With transition-state theory on ωB97M-V//r2SCAN+rVV10, we obtain for the etch step (*Ge)SiCl3 → *GeCl + SiCl2(g) (SiCl2 leaving; once the site has reacted with 2 Cl2; Ge in place of two of the site's Si neighbours) on Si(100)-(2×1):Cl with one Cl on each dimer atom (surface area of 1.18 nm² per cell) (remark: r2SCAN+rVV10 missed its lab check on barriers; includes the strain of a crowded layer) a log10[k(25 °C)/s⁻¹] for crossing the barrier of -10.4, a log10[k(250 °C)/s⁻¹] for crossing the barrier of -0.3 and a log10[k(600 °C)/s⁻¹] for crossing the barrier of 5.1.